| compound | space group | system | theory | remark | result |
|---|---|---|---|---|---|
| ScHfIrCu | F-43m, No. 216 | (110) surface, 9.1 Å film | vdW-DF-cx | - | density of states within about 0.2 eV of the Fermi energy 0.675 states/eV per atom |
| PtAg3 | I4/mmm | (100) surface, 8.1 Å film | r²SCAN | - | density of states within about 0.2 eV of the Fermi energy 0.284 states/eV per atom |
| In2Al | C2/c, No. 15 | (001) surface, 13.3 Å film | HSE06 | - | density of states within about 0.2 eV of the Fermi energy 0.389 states/eV per atom |
| Mg2PdSn2 | - | film with its surfaces parallel to the (101) planes, about 9 Å thick (on the ordered crystal's own axes), with Zn for the outermost Mg | optB88-vdW | - | density of states within about 0.2 eV of the Fermi energy 0.245 states/eV per atom |
| MgIr2Sn2 | P-3m1, No. 164 | (10-10) surface, 11.6 Å film | r2SCAN+SOC | - | density of states within about 0.2 eV of the Fermi energy 0.484 states/eV per atom |
| Sc2O | - | film with its surfaces parallel to the (101) planes, about 12 Å thick, with La for the outermost Sc | HSE06 | - | density of states within about 0.2 eV of the Fermi energy 0.514 states/eV per atom |
| Ag5Al | - | film with its surfaces parallel to the (11-20) planes, about 9 Å thick ({110} on the underlying cubic axes), with Au for the outermost Ag | GGA-PBEsol | doubtful | density of states within about 0.2 eV of the Fermi energy 0.377 states/eV per atom |
| BaCd | - | (110) film, about 9 Å thick, with Y for the outermost Ba | optPBE-vdW | - | density of states within about 0.2 eV of the Fermi energy 1.172 states/eV per atom |
| MgSc2N | P6_3/mmc, No. 194 | (10-10) surface, 13.9 Å film | r²SCAN | - | density of states within about 0.2 eV of the Fermi energy 0.875 states/eV per atom |
| MnAgAl2 | P4/mmm, No. 123 | (110) surface, 3.9 Å film | r²SCAN | doubtful | density of states within about 0.2 eV of the Fermi energy 0.505 states/eV per atom |
| SnAu | Pm-3m, No. 221 | (110) surface, 12.3 Å film | PBEsol+D3(BJ) | - | density of states within about 0.2 eV of the Fermi energy 0.404 states/eV per atom |
| PtAg | P4/nmm, No. 129 | (110) surface, 3.9 Å film | HSE06 | doubtful | density of states within about 0.2 eV of the Fermi energy 0.527 states/eV per atom |
| YNi2CuGa4 | R-3m, No. 166 | (10-10) surface, 4.7 Å film | HSE06 | - | density of states within about 0.2 eV of the Fermi energy 0.235 states/eV per atom |
| RuCuZn2 | - | film with its surfaces parallel to the (110) planes, about 8 Å thick, with Pd for the outermost Cu | GGA-PBEsol | - | density of states within about 0.2 eV of the Fermi energy 0.891 states/eV per atom |
| PuTe2 | P4/nmm, No. 129 | - | HSE06 | - | density of states within about 0.2 eV of the Fermi energy 0.213 states/eV per atom; spin polarisation near the Fermi level 38.47 %; maximum site-projected spin moment 4.916 μB |
| Y3CuZn2 | P4/mmm, No. 123 | - | r²SCAN | - | density of states within about 0.2 eV of the Fermi energy 0.758 states/eV per atom |
| MgAgCu2 | I-4m2, No. 119 | (100) surface, 7.7 Å film | GGA-PBEsol | doubtful | density of states within about 0.2 eV of the Fermi energy 0.323 states/eV per atom |
| CaPtPdIn | F-43m, No. 216 | (110) surface, 7.1 Å film | r2SCAN+SOC | - | density of states within about 0.2 eV of the Fermi energy 0.406 states/eV per atom |
| Zr2Co2Sn | P4/mbm | (100) surface, 10.6 Å film | HSE06 | - | density of states within about 0.2 eV of the Fermi energy 0.469 states/eV per atom |
| Y2RhSi2 | C2/m, No. 12 | (010) surface, 6.3 Å film | HSE06 | - | density of states within about 0.2 eV of the Fermi energy 0.566 states/eV per atom |
| Rh2Ga2Ge | P-3m1, No. 164 | (10-10) surface, 10.7 Å film | HSE06 | - | density of states within about 0.2 eV of the Fermi energy 0.393 states/eV per atom |
| Cu6Zn | R-3, No. 148 | (10-11) surface, 8.5 Å film | r2SCAN+D3(BJ) | - | density of states within about 0.2 eV of the Fermi energy 0.328 states/eV per atom |
| 1T-TaS2 | P-3m1 | sheet, 1 layer | r2SCAN+D3(BJ) | - | density of states within about 0.2 eV of the Fermi energy 0.520 states/eV per atom |
| Sc2HfIn3 | P4/mmm, No. 123 | (101) surface, 12.2 Å film | GGA-PBEsol | - | density of states within about 0.2 eV of the Fermi energy 0.904 states/eV per atom |
| TiRu5Si4 | P4/mmm, No. 123 | - | HISS | - | density of states within about 0.2 eV of the Fermi energy 0.128 states/eV per atom |
| BaAuZnIn | R3m, No. 160 | (11-20) surface, 11.4 Å film | GGA-PBEsol | doubtful | density of states within about 0.2 eV of the Fermi energy 0.588 states/eV per atom |
| Ta3NbC | C2/m, No. 12 | (110) surface, 12.5 Å film | vdW-DF3-opt2 | - | density of states within about 0.2 eV of the Fermi energy 0.786 states/eV per atom |
| Mg2NiCu | Fm-3m | (110) surface, 6.5 Å film | r2SCAN+rVV10 | - | density of states within about 0.2 eV of the Fermi energy 0.502 states/eV per atom |
| Ti2AgCu3 | P3m1, No. 156 | - | HSE06 | - | density of states within about 0.2 eV of the Fermi energy 0.644 states/eV per atom |
| TiAu3Zn2 | P4/mmm, No. 123 | (110) surface, 10.8 Å film | r2SCAN+D3(BJ)-ATM | - | density of states within about 0.2 eV of the Fermi energy 0.464 states/eV per atom; maximum site-projected spin moment 1.228 μB |
| ScNiAl4 | P2_1/m, No. 11 | (110) surface, 11.4 Å film | r²SCAN | - | density of states within about 0.2 eV of the Fermi energy 0.426 states/eV per atom |
| V4ZnC2S | P-6m2, No. 187 | (11-20) surface, 4.5 Å film | N12 | - | density of states within about 0.2 eV of the Fermi energy 0.658 states/eV per atom |